Simulation summary

the reaction SiH2I2* → SiH2I* + I* on Ni-terminated δ-Ni2Si(100) (axes b < a < c) precovered with 22.9 Ni per nm², 1.05 nm² cell by r2SCAN+rVV10//rev-vdW-DF2 (remark: the same calculation in rev-vdW-DF2 missed its lab check on clean surfaces' barriers; may include the slab's own magnetism; an adsorbed state may be short-lived; the saddle is mainly another motion than the bond's breaking; further bonds break past the saddle) -> reverse reaction barrier with respect to separately adsorbed products 2.85 eV
the reaction SiHI2* → SiI2* + H* on Si-terminated Mo3Si(110) precovered with 4.4 Cl per nm², 1.35 nm² cell by r2SCAN+rVV10//rev-vdW-DF2 (remark: the same calculation in rev-vdW-DF2 missed its lab check on clean surfaces' barriers) -> reverse reaction barrier with respect to separately adsorbed products 0.19 eV
splitting of surface-bound Si<sub>2</sub>H<sub>6</sub> into 2 surface-bound SiH<sub>3</sub> fragments on ruthenium(10-15) with a pre-existing oxygen coverage of 8.9 atoms per nm², 1.35 nm² cell by r2SCAN+rVV10//rev-vdW-DF2 (remark: the same calculation in rev-vdW-DF2 missed its lab check on clean surfaces' barriers; the layer rearranges into a higher form than its reference, and a lower one may exist; the search may have missed a lower arrangement of the layer) -> reverse reaction barrier with respect to separately adsorbed products 3.68 eV, energy of the activated complex relative to the reactant in the gas phase -0.89 eV
SiHCl<sub>2</sub>–Cl bond-breaking step SiHCl<sub>3</sub>* → SiHCl<sub>2</sub>* + Cl* on Si-terminated t-WSi<sub>2</sub>(112) with 4.0 N(CH<sub>3</sub>)<sub>2</sub> nm⁻² preadsorbed, 1.24 nm² cell by RPBE//rev-vdW-DF2 (remark: the barrier may be too low, as DFT didn't follow the whole path) -> reverse reaction barrier with respect to separately adsorbed products 0.75 eV, energy of the activated complex relative to the reactant in the gas phase 1.51 eV